According to RPBE ΔSCF on r2SCAN+rVV10 geometries, a surface Rh atom (bonded to 9 Rh, and to C of the adsorbate; 0.1 Å above the adsorbate-free surface's top heavy atom; one of 3 alike) beside intact adsorbed CF on pristine rhodium (111) substrate (coverage 1.01 × 10¹⁴ cm⁻²) (remark: its lab check passed, but had no case like this) has a Rh 3d5/2 core-level binding energy relative to E_F (calibrated against one experimental peak) of 307.06 eV and a ΔBE(Rh 3d5/2) vs. the substrate peak of -0.16 eV.